intermetallic Mg$_7$Tl$_2$ (space group P$\bar{3}$1m), (2$\bar{1}$$\bar{1}$2) surface plane; r2SCAN; WF 3.74 eV
intermetallic SrCaSn (space group Pnma); r2SCAN; shear modulus G 22 GPa; E 53 GPa
Sc2O (space group I41/amd); r2SCAN; D$_{calc}$ 3.78 g/cm3; decomposition energy (negative if stable) 0 meV atom⁻¹; E$_{coh}$ per atom 5.77 eV per atom; density of states at the Fermi energy 0.50 per eV per atom
Cs$_3$SCl (space group Pnma); r2SCAN; electronic contribution to the dielectric constant from r2SCAN 3.04